Computed values

3R-MoS2 [R3m], Sb on Mo's site by HSE06 hybrid DFT (remark: may be too deep; this method missed its lab check) -> transition level ε(0/-) measured from the VBM 0.16 eV, transition level ε(0/-) measured down from the CBM 1.18 eV
F_O in the TaC(001)–m-HfO2(001)–TaC(001) capacitor stack, 2.1 Å from the outermost atomic plane of the electrode at interface 1, coordinated by 2 Hf and 1 Ta, 7.5×10¹³ cm⁻² by DFT (PBEsol) (remark: one site in one model; only metastable here) -> change in the electrode's Bader electron count caused by the defect 0.32, net atomic charge of F from Bader analysis -0.80 e
gas-phase dissociative ionization e⁻ + MoO(OMe) → Mo(OMe) + O⁺ + 2 e⁻ by r2SCAN-D4//ωB97X-D3(BJ) (remark: not checked against measurements) -> reaction threshold energy from thermochemistry at 0 K 20.46 eV
single Mn atom on freestanding 1H-phase MoTe2 monolayer with two Te vacancies on opposite faces at nearest sites by RPBE on r2SCAN+rVV10 geometries (remark: not checked against measurements; assumes that the spin changes freely; leaving the opening costs more) -> ΔE‡ for passage through the sheet from the most stable site 0.98 eV
4H-silicon carbide [P6_3mc], Ir_i, lowest-energy structure taken separately for each charge by HSE06 hybrid DFT (remark: not checked against measurements) -> formation energy relative to the unstrained crystal at -1.5% hydrostatic volume strain, defect charge 0 464 meV, formation energy relative to the unstrained crystal at +1.5% hydrostatic volume strain, defect charge 0 -447 meV, change in defect formation energy at +2% biaxial strain in the (001) plane for charge state 0 -1152 meV, formation energy at -1% strain under [100] uniaxial stress relative to the unstrained crystal, charge state 0, energetically most favourable orientation 184 meV, formation energy at +1% strain under [100] uniaxial stress relative to the unstrained crystal, charge state 0, energetically most favourable orientation -276 meV
Ti5Si3 (pentatitanium trisilicide) [P6_3/mcm], Ag impurity, chemical-potential range limited by precipitation of the pure elements or by vacancies forming spontaneously, without other compounds as competing phases by optB86b-vdW on r2SCAN geometries (remark: not checked against measurements) -> equilibrium activation energy for diffusion by the interstitial mechanism, relative to its most stable site (Ti-rich limit) 1.77 eV, equilibrium activation energy for diffusion by the interstitial mechanism, relative to its most stable site (Si-rich limit) 1.98 eV
Y-doped monoclinic HfO2 (P21/c) with Y on 6.25% of cation sites and charge-compensating vacancies on 1.56% of O sites, film constrained in plane to the (001) net of the polar phase, biaxially strained by 0%, own lowest-energy orientation, alloy modeled by one Hf30Y2O63 SQS by r2SCAN+rVV10 -> effective coordination of Y atoms 6.3, average length of bonds to Y 2.234 Å, effective coordination of Hf atoms 6.6, average length of bonds to Hf 2.124 Å, effective coordination of O atoms 3.4, average length of bonds to O 2.128 Å
amorphous InGaZnO_x (In/Ga/Zn molar ratio 3/1/2), In atom (neighbours O at 2.10, 2.20, 2.23, 2.24 and 2.25 Å; H at 1.96 Å; nearest metal Zn at 3.08 Å; 1.96 Å from the defect) at an O vacancy holding one H (charge -1; as H on metal; the missing O was bonded to 3 In; nearest metals In at 1.5 Å, In at 2.2 Å, Ga at 2.5 Å, In at 2.7 Å and In at 3.5 Å) by r2SCAN meta-GGA (remark: not checked against measurements; a learned potential made the glass; it may ionize in a larger cell; metals trap two of the electrons, and in HSE06 such forms are almost never as stable as charge +1; includes a lasting rearrangement of the glass; without the cell's charged background, about 0.2 eV higher per unit of positive charge; with the core hole its sign may differ) -> initial-state In 1s core-level shift (CLS) from the mean In binding energy in the defect-free film 0.10 eV, In 1s BE shift (initial state only, same atom, defective minus pristine) 0.37 eV
N on O's site in amorphous In-Ga-Zn oxide (In:Ga:Zn = 4:2:3), at an O site originally bonded to Zn at 2.08 Å, In at 2.11 Å, In at 2.18 Å, In at 2.21 Å, Fermi level at the conduction band minimum, against ½N2 and ½O2 by HSE06 (relaxed in HSE06) (remark: a learned potential made the glass; not checked against measurements, and a related check on crystals missed; one site in one model) -> energy required to form the defect in charge state +1 5.81 eV, energy required to form the defect in charge state 0 4.96 eV, energy required to form the defect in charge state -1 4.26 eV
diamond cubic silicon [Fd-3m], Co_Si, lowest-energy structure taken separately for each charge by DD-r2SCAN -> lowest eigenvalue of the elastic dipole tensor in charge state -1, with the Fermi level at the VBM (positive for lattice expansion) -7.5 eV, middle principal elastic dipole moment at charge -1, Fermi level at VBM (sign convention: positive expands the crystal) -0.1 eV, largest principal elastic dipole component, q = -1, Fermi level referenced to and set at the VBM (positive sign for lattice dilation) -0.1 eV
the fourth intermediate in the aqueous cleavage of the Si-N bond of Si(NH2)2F-NHSiH3 (a cluster model of silicon nitride) by acetic acid, 3 further explicit waters, etchant at 1 mol/L, associative path; at this point: adduct by B3LYP-D4/C-PCM -> length of the Si–N bond to the leaving group 1.803 Å
C (carbon) [Fd-3m], 1/2[1-10](111) slip, shuffle-type slip, interplanar direction compressed by 3%, energy counted with the work against the fixed normal stress by HSE06 on r2SCAN geometries (remark: not checked against measurements) -> γus (normal relaxation only) 11964 mJ/m²